Computed values

Q: What does r²SCAN on HSE06 geometries give for Be on Al's site next to Ti on Al's site in wurtzite AlN (P63mc) (charge +1, spin 1/2, about Cs symmetry, nucleus: N with 4 Al at 1.89 to 1.90 Å, 2.89 Å from the atom with the most spin, mean of 2 alike)?
A: The C_Q(¹⁴N) is 0.24 MHz and the site spin magnetisation (Voronoi-cell integration) is 0.048 electrons.

Q: What does ωB97M-V/SMD//B3LYP-D4 give for the transition state in the aqueous cleavage of the Si-N bond of Si(NH2)2(OH)-NH2 (a cluster model of silicon nitride) by water (helped by NH3) (3 further explicit waters, etchant at 1 mol/L, direct path with no adduct; at this point: Si-O forms, Si-N breaks and H transfer)?
A: The Si(central)–N(leaving) Wiberg index is 0.46, the intrinsic atomic orbital (IAO) charge on the Si center is 1.74 e, the leaving-nitrogen IAO charge is -0.77 e and the Wiberg bond index of the forming Si–O bond is 0.19.